DFT results

CdMg3O7Zn3 (space group R3m, #160) | MACE-MPA-0 (machine-learned potential) (remark: without LO-TO splitting) | highest zone-center phonon 567 cm⁻¹